First-principles data

aqueous cleavage of the Si-O bond of Si(OSi(OH)3)2(OH)-OSi(OH)3 (a cluster model of SiO2) by water (helped by H3PO4), 3 extra explicit H2O, [etchant] = 1 M, associative pathway | ωB97M-V/SMD//B3LYP-D4 (remark: this method missed its lab check) | electronic energy of the product complex relative to the separated reactants -44.4 kJ/mol
aqueous Si(OSiH3)F2-OSiH3 + H3PO4 reaction (Si–O cleavage, SiO2 cluster model), 4 extra explicit H2O, [etchant] = 1 M, associative pathway | ωB97M-V/SMD//B3LYP-D4 (remark: this method missed its lab check) | electronic energy of the product complex relative to the separated reactants -18.7 kJ/mol
Si-N cleavage by F⁻(aq) + NH4⁺(aq) in Si(OH)2F-NHSiH3 (SiN cluster model), associative reaction path, 1 M etchant as a preformed complex, 3 added explicit waters | ωB97M-V/SMD//B3LYP-D4 (remark: this method missed its lab check) | electronic energy of the product complex relative to the separated reactants -99.7 kJ/mol
the aqueous cleavage of the Sc-N bond of ScF2(H2O)-NHSc(OH)2(H2O) (a cluster model of ScN) by HF2⁻, 3 further explicit waters, etchant at 1 mol/L, a path on which the metal first binds the new group | ωB97M-V/SMD//B3LYP-D4 (remark: this method missed its lab check; includes the metal's uptake of water; the metal may hold too few waters; forms with a further bridge, which can be much lower, were left out) | electronic energy of the product complex relative to the separated reactants -289.3 kJ/mol